Computed values

According to rev-vdW-DF2, NbV$_2$B$_6$ in P6/mmm has a density of electronic states g(E) within roughly 0.2 eV on either side of the Fermi level of 0.428 states/eV per atom.
According to WC, MgYCu2 in P4/mmm has a density of electronic states g(E) within roughly 0.2 eV on either side of the Fermi level of 0.558 states/eV per atom and a mean Fermi velocity ⟨v$_F$⟩ of 5.540 10⁵ m/s.
At the HISS level, TiCoAl in I4mm (-0.5% uniaxial strain along [001]) shows a density of electronic states g(E) within roughly 0.2 eV on either side of the Fermi level of 0.524 states/eV per atom and a mean Fermi velocity ⟨v$_F$⟩ of 3.341 10⁵ m/s.
According to AM05, Be$_4$ZrTi in Immm has a density of electronic states g(E) within roughly 0.2 eV on either side of the Fermi level of 0.559 states/eV per atom.
At the LDA level, SnSi3 in P-6m2 (+0.5% uniaxial strain along [0001]) shows a density of electronic states g(E) within roughly 0.2 eV on either side of the Fermi level of 0.113 states/eV per atom.
According to SCAN, Y$_3$IrZn$_2$Al$_3$ in P$\bar{6}$2m has a density of electronic states g(E) within roughly 0.2 eV on either side of the Fermi level of 0.829 states/eV per atom.
According to r2SCAN, GeSi$_6$C in R3m (+2.4% uniaxial strain along [1-100]) has a density of electronic states g(E) within roughly 0.2 eV on either side of the Fermi level of 0.036 states/eV per atom, an E$_{strained}$ − E$_{unstrained}$ of 5.256 meV per atom and a uniaxial stress σ (positive in tension) of 3.842 GPa.
At the LDA level, NbZr$_4$Zn$_3$ in P4/mmm shows a density of electronic states g(E) within roughly 0.2 eV on either side of the Fermi level of 0.754 states/eV per atom.
According to GAM, Ti$_2$Ag in I4/mmm (-2% uniaxial strain along [100]) has a density of electronic states g(E) within roughly 0.2 eV on either side of the Fermi level of 0.858 states/eV per atom, a mean Fermi velocity ⟨v$_F$⟩ of 2.836 10⁵ m/s, an E$_{strained}$ − E$_{unstrained}$ of 3.662 meV per atom and a uniaxial stress σ (positive in tension) of -2.357 GPa.
At the LDA level, WRuNi$_2$ in I$\bar{4}$m2 shows a density of electronic states g(E) within roughly 0.2 eV on either side of the Fermi level of 0.865 states/eV per atom and a mean Fermi velocity ⟨v$_F$⟩ of 2.870 10⁵ m/s.
At the vdW-DF3-opt1 level, Cd$_5$S$_3$Se$_2$ in Immm shows a density of electronic states g(E) within roughly 0.2 eV on either side of the Fermi level of 0.219 states/eV per atom.
According to TPSS, Sn$_3$Ge$_5$ in Amm2 has a density of electronic states g(E) within roughly 0.2 eV on either side of the Fermi level of 0.079 states/eV per atom.
According to BLYP, Ta$_2$PtPd in Cmmm has a density of electronic states g(E) within roughly 0.2 eV on either side of the Fermi level of 0.752 states/eV per atom and a mean Fermi velocity ⟨v$_F$⟩ of 4.922 10⁵ m/s.
According to PBEsol, Ba$_2$CuZnGe$_2$ in P$\bar{6}$m2 (on the lattice of Ba2CuZnSn2) has a density of electronic states g(E) within roughly 0.2 eV on either side of the Fermi level of 0.726 states/eV per atom, a Drude plasma energy ħω_p averaged over directions of 2.808 eV, an ab-plane unscreened plasma frequency of 3.418 eV, a ρ$_{0λ}$ averaged over transport directions of 29.16 10⁻¹⁶ Ω m² and a ρλ figure of merit for basal-plane transport of 20.07 10⁻¹⁶ Ω m².
According to mBEEF, La$_2$BiO$_2$ in I4/mmm (+3.38% shear strain between [001] and [100]) has a density of electronic states g(E) within roughly 0.2 eV on either side of the Fermi level of 0.153 states/eV per atom.
At the r²SCAN+SOC level, Zr$_2$MoAu in P4/mmm (+0.75% shear strain between [100] and [001]) shows a density of electronic states g(E) within roughly 0.2 eV on either side of the Fermi level of 0.753 states/eV per atom, a mean Fermi velocity ⟨v$_F$⟩ of 3.864 10⁵ m/s, an E$_{strained}$ − E$_{unstrained}$ of 0.064 meV per atom and a shear stress of 0.180 GPa.